| Formula | Case | Method | Remark | Hf 4f7/2 CLS relative to the substrate component [eV] |
|---|---|---|---|---|
| a-HfO2 (6.7 OH/nm²) | surface Hf atom (bonded to 6 O, and to O of the adsorbate; 3.0 Å below the adsorbate-free surface's top heavy atom) beside the adsorbed product of the step O-Hf(C5H5)(NMe2)2* + H2O → O-Hf(C5H5)(NMe2)(OH)* + HNMe2 (earlier: HfCp(NMe2)3 binds at O-H and loses NMe2 as HNMe2), adsorbed at a surface density of 0.84 × 10¹⁴ per cm² | PBEsol ΔSCF on r²SCAN+rVV10 geometries | its lab check passed, but had no case like this; one small patch, and a learned potential made the glass; the product may have lower forms; less sure for a transition metal in a compound | 0.45 |